Calculations on the (Ga_Sn + H_i) complex in rutile SnO2 (P4_2/mnm) (charge state 0, Cs symmetry) with RPBE at r2SCAN's lattice yield a length of the defect's H-O bond of 0.993 Å and a H···O distance from the defect H atom to the nearest acceptor it points toward of 1.982 Å.